Q: What does PBEsol give for Li₄C₂P₃N (Amm2)?
A: The average nearest-neighbor distance for phosphorus atoms is 1.654 Å.